HfNbMnCo (space group #216), (110) facet, 4.3 Å thick by TASK => work function 3.65 eV
SrIr2In2 (space group P4/nmm), (100) surface, 4.5 Å film by DFT (r2SCAN) => work function 3.13 eV
SrNi2In2, (001) thin film, thickness: approx. 10 Å, indexing: ordered cell by HISS+SOC => work function 4.00 eV
Ti6GeSi2 (space group #189), (10-10) facet, 11.9 Å thick by DFT (PBEsol) => work function 4.04 eV